Calculated properties

Compound	Symmetry	Case	Theory	Remark	Rh-rich equilibrium activation enthalpy of diffusion via V_Rh, with its most stable site as the zero of energy [eV]	Activation energy for Rh-vacancy-mediated diffusion at equilibrium under Si-rich conditions, referenced to the most stable site [eV]
RhSi	Pnma, no. 62	solute Ir atoms, chemical potentials bounded by the elemental phases or spontaneous vacancy formation, competing compounds not considered	optB86b-vdW on r2SCAN geometries	the same calculation in r2SCAN missed its lab check	5.45	3.88